First-principles data

We ran PET-OMat-S (machine-learned potential) on Si substituting for In in chalcopyrite AgInS2 (I-42d) (1 in 8) and found that its substitution energy is 0.46 eV.
When P substituting for As (next to 4 Ga) in In2Ga2BAs5 (I-4m2) (1 in 25) is calculated with AM05 (remark: doubtful: it includes the strain energy of another functional's geometry), the substitution energy is -0.14 eV.
We ran BEEF-vdW on Cd substituting for In in BaCu2In (R-3m) (1 in 8) (remark: doubtful: it includes the strain energy of another functional's geometry) and found that its substitution energy is 0.26 eV.
When P substituting for S (site 1 of 8) in TaW2MoS8 (Cm) (1 in 32) is calculated with rVV10 (remark: doubtful: it relaxed to a cell whose proportions differ from the given one's by over 8%), the substitution energy is 1.76 eV.
We ran DFT-r2SCAN on Mn_Co in ErCoIn5 (P4/mmm) (1/4 substitution) (remark: doubtful: it includes the strain energy of another functional's geometry) and found that its substitution energy is 0.07 eV.
We ran r2SCAN+rVV10 on Pb substituting for Sn (next to 3 Si and 1 Sn) in Sn5Ge7Si4 (P3m1) (1 in 15) and found that its substitution energy is 0.61 eV.
We ran N12 on Ir_Co (next to 12 Co) in Co7Al (Fm-3m) (1/28 substitution) (remark: doubtful: it includes the strain energy of another functional's geometry) and found that its substitution energy is -0.28 eV.
When Ge_As in SC16 GaAs (1/16 substitution) is calculated with r2SCAN+D3(BJ)-ATM (remark: doubtful: it includes the strain energy of another functional's geometry), the substitution energy is 1.07 eV.
When Pb_Cu in T′-La2CuO4 (I4/mmm) (1/5 substitution) is calculated with DFT-r2SCAN, the substitution energy is -0.10 eV.
We ran DFT-r2SCAN on Si substituting for Sb in Hf2Sb (I4/mmm) (1 in 16) and found that its substitution energy is 0.29 eV.
When Na substituting for Ca in CaSnO3 (R-3) (1 in 8) is calculated with r2SCAN+D3(BJ), the substitution energy is 5.44 eV.
When Au_Si in chalcopyrite MgSiAs2 (1/8 substitution) is calculated with DFT-HSE06 (remark: doubtful: it includes the strain energy of another functional's geometry), the substitution energy is 2.95 eV.
When Zn_Al (site 1 of 2) in ordered Ga0.25Al0.75P (Pmm2) (1/12 substitution) is calculated with DFT-HSE06 (remark: doubtful: it includes the strain energy of another functional's geometry), the substitution energy is 2.07 eV.
We ran vdW-DF2 on Ag_Sn in L12 Pt3Sn (1/8 substitution) and found that its substitution energy is 0.92 eV.
When In_Si in Cu3Si (C2/m) (1/8 substitution) is calculated with DFT-PBEsol, the substitution energy is 0.59 eV.
When Ag_Sc in wolframite-type ScTaO4 (P2/c) (1/4 substitution) is calculated with DFT-HSE06, the substitution energy is 11.43 eV.
We ran PET-MAD-S 1.6 (machine-learned potential) on Mg_In in ordered AuIn0.5Al1.5 (P-4m2) (1/4 substitution) and found that its substitution energy is -0.46 eV.
When Au_Cu in infinite-layer SrCuO2 (1/8 substitution) is calculated with DFT-r2SCAN, the substitution energy is 1.33 eV.
We ran DFT (LDA) on Al_In (site 1 of 5) in In5GaAs4Sb2 (Pmm2) (1/10 substitution) (remark: doubtful: it includes the strain energy of another functional's geometry) and found that its substitution energy is -0.44 eV.
When W_Al (site 2 of 2) in D022 NbAl3 (I4/mmm) (1/27 substitution) is calculated with r2SCAN+rVV10, the substitution energy is 2.78 eV.
We ran SevenNet-0 (machine-learned potential) on Li substituting for Mg in CaMgCu (P21/c) (1 in 8) and found that its substitution energy is 0.11 eV.
We ran DFT-HSE06 on B substituting for N (next to 6 Ta) in Ta2NbCN2 (P3m1) (1 in 8) and found that its substitution energy is 3.69 eV.
We ran BEEF-vdW on Ru_Sb in Sb2Se2Te (R-3m) (1/14 substitution) (remark: doubtful) and found that its substitution energy is 0.70 eV.
We ran DFT-r2SCAN on Ca_La in La2Sn2O7 (Fd-3m) (1/8 substitution) and found that its substitution energy is 3.85 eV.
When K_La in La2AuZnSi2 (P-6m2) (1/8 substitution) is calculated with DFT-r2SCAN, the substitution energy is 2.31 eV.
When Ti_In in chalcopyrite CuInTe2 (1/10 substitution) is calculated with PET-OMat-S (machine-learned potential), the substitution energy is 0.07 eV.
When Hf substituting for Sb (6-fold site) in Sb4Te3 (R-3m) (1 in 16) is calculated with DFT-PBEsol, the substitution energy is -1.02 eV.
We ran BEEF-vdW on Ga_Ge in stannite Cu2ZnGeSe4 (I-42m) (1/4 substitution) (remark: doubtful: it includes the strain energy of another functional's geometry) and found that its substitution energy is -0.85 eV.
We ran PET-MAD-S 1.6 (machine-learned potential) on Si substituting for Al (next to 6 Al, 2 Nb and 4 Ti) in Ti4NbAl5 (Cm) (1 in 15) and found that its substitution energy is 0.09 eV.
When Si substituting for Ga (site 5 of 7) in Ga7AlTe4Se4 (P3m1) (1 in 21) is calculated with r2SCAN+D3(BJ), the substitution energy is 1.61 eV.
We ran DFT-HSE06 on Tl substituting for Cd in CdZn2Te3 (Cc) (1 in 6) (remark: doubtful: it includes the strain energy of another functional's geometry) and found that its substitution energy is 1.49 eV.
When Pt_Co in La3Co2Sn7 (P2/m) (1/4 substitution) is calculated with DFT-r2SCAN, the substitution energy is -1.50 eV.